Q: What does rev-vdW-DF2 give for a neutral F interstitial in Mg3Zn4S7 (Cm) (42-atom cell)?
A: The calculated widest DOS gap near the Fermi level E$_F$ is 2.542 eV and the calculated E$_{LUMO}$ − E$_{HOMO}$ is 0.000 eV.

Task: estimate the EAM (force field) result for monoclinic Pd$_6$Au$_2$Ag (C2/m, no. 12) (remark: without LO-TO splitting).
Answer: highest-frequency Γ mode without LO–TO splitting 185 1/cm

Q: What does SCAN+rVV10 give for the orthorhombic Ca$_2$MgPd$_2$ (100) surface (Immm, no. 71) (thickness t = 10.8 Å)?
A: The DOS within ~0.2 eV of E$_F$ is 0.456 states/eV per atom.

Task: estimate the r2SCAN result for a neutral Te monovacancy (VTe) in trigonal manganese silicon telluride (P$\bar{3}$1c, no. 163) (44 atoms per supercell) (remark: not the ground state).
Answer: net spin magnetic moment per cell 60 Bohr magnetons and largest local magnetic moment (spin contribution) 4.627 Bohr magnetons

Task: estimate the PBEsol result for orthorhombic Cd$_3$Zn$_2$Se$_2$Te$_3$ (Imm2, no. 44).
Answer: formation enthalpy -0.45 eV per atom

Task: estimate the r2SCAN result for orthorhombic Ti$_2$V$_2$ZnAlC$_2$ (Imm2, no. 44).
Answer: volume per atom 12.7 Å^3/atom

Q: What does r2SCAN give for a neutral F vacancy in RbAuF6 (R-3) (24-atom cell)?
A: The calculated widest DOS gap near the Fermi level E$_F$ is 1.462 eV and the calculated E$_{LUMO}$ − E$_{HOMO}$ is 1.462 eV.

Q: What does AM05 give for the orthorhombic In$_4$GaP$_4$As (010) surface (Imm2, no. 44) (thickness t = 6.2 Å)?
A: The conduction band minimum below the vacuum level is 4.64 eV.